First-principles data

- BaMn2F6 in P-31m, on the lattice of SrMn2F6: PBEsol conduction-band effective mass 0.52 m_e
- Al4Au2Sc3 in C2/m: r²SCAN+SOC formation energy from the elements -0.72 eV per atom
- Fe3Mn in Pmma, +4.5% uniaxial deformation along [100], cell otherwise fixed: HSE06 density of states N(E) averaged over approximately E_F ± 0.2 eV 0.372 states/eV per atom, degree of spin polarisation around E_F -50.43 %, largest single-site spin moment (m_max) 3.650 μ_B
- MgSr2Cl6 in C2/m: HSE06+D3(BJ) calculated smallest valence-to-conduction band gap at the same k-point 5.688 eV
- BaBF5 in Pmn21: SevenNet-0 (machine-learned potential) modulus of rigidity (Hill average) 18.06 GPa, E_Hill 47.54 GPa, ν_VRH 0.316, speed of sound (longitudinal, polycrystalline) 4.088 km/s, transverse wave speed c_T in a polycrystalline solid 2.120 km/s, Debye characteristic temperature from elastic data 290.7 K
- CrTiB4 in P6/mmm: PET-OMat-S (machine-learned potential) V/N 8.1 Å³/atom
- Pb2In2S3Po2 in P-3m1: mBEEF density of states N(E) averaged over approximately E_F ± 0.2 eV 0.077 states/eV per atom
- GaRhRuMn in R3m, at a pressure of 6 GPa: PBEsol magnetic moment per atom 0.00 μB per atom
- Co6NiGe in P-6m2, +1.5% equibiaxial strain in (0001): vdW-DF2 V/N 12.2 Å³/atom
- Ti2SiAsTe2 in P-4m2: LDA V/N 19.9 Å³/atom
- K2SI3Br3 in Fmm2, +2.4% equibiaxial strain in (001): PBEsol+D3 conduction-band effective mass 0.30 m_e
- LaAuAl in C2/m: PBEsol Debye characteristic temperature from elastic data 180.8 K
- Mn7Ru in Im-3m: LDA magnetic moment per atom 0.57 μB per atom
- Eu2MgZnAl6 in C222, -1.5% biaxial strain in the (100) plane: HSE06 calculated E_g 0.00 eV
- Na2LiMnH6 in P-3m1: PBEsol (remark: without LO-TO splitting) top zone-centre optical mode 1661 cm^-1
- ordered Mg0.75Hg0.25S in P-43m: r2SCAN conduction-band effective mass 0.23 m_e
- NiPt4Fe4 in I4/mmm: EAM (force field) V/N 12.5 Å³/atom
- FeCuGa2 in P4/mmm: RPA@PBEsol (remark: doubtful: it includes the strain energy of another functional's geometry) formation energy from the elements -0.07 eV per atom
- BaIrGe in P4/nmm: HSE06 calculated E_g 0.00 eV
- Pd6MnTi in P4/mmm: PBEsol elastic stiffness constant C44 114.0 GPa, ν_VRH 0.317, speed of sound (longitudinal, polycrystalline) 5.294 km/s, transverse wave speed c_T in a polycrystalline solid 2.739 km/s, Debye characteristic temperature from elastic data 375.3 K
- Al6P4SbAs in C222: PET-OMAD-S (machine-learned potential) modulus of rigidity (Hill average) 37.23 GPa, E_Hill 95.54 GPa, ν_VRH 0.283, empirically estimated Vickers hardness 5.622 GPa, speed of sound (longitudinal, polycrystalline) 6.384 km/s, transverse wave speed c_T in a polycrystalline solid 3.512 km/s
- Ti2Al2WRu3 in P4mm: r2SCAN V/N 14.3 Å³/atom
- CaLa2CoBi in Imma, +1% biaxial strain in the (001) plane, other dimensions held: PBEsol calculated E_g 0.00 eV
- SbTl3 in Pm-3m: PBEsol+U V/N 28.6 Å³/atom
- NbTaAg2O6 in R3: LDA (remark: doubtful: it includes the strain energy of another functional's geometry) formation energy from the elements -2.19 eV per atom
- Pt3Au7 in Amm2: optPBE-vdW (remark: doubtful: it includes the strain energy of another functional's geometry) formation energy from the elements 0.08 eV per atom
- ScCaRaPO6 in F-43m: LAK V/N 11.9 Å³/atom
- Mg3Zn5S8 in R3m: r2SCAN V/N 20.6 Å³/atom
- RhBaO6Br in P312: HSE06 conduction-band effective mass 1.43 m_e
- CuPd6Nb in Amm2, +2% equibiaxial strain in (010): r2SCAN calculated E_g 0.00 eV
- TiCaH4 in R-3m: HSE06 V/N 9.3 Å³/atom
- Co3Ir3W2 in P-6m2: PBEsol cell length a 5.352 angstrom, c-axis lattice parameter 4.184 angstrom, crystallographic density D_x 17.93 g cm⁻³, mean NN distance 2.595 angstrom, smallest first-neighbour distance of iridium 2.597 angstrom, longest Ir bond length in the first coordination shell 2.748 angstrom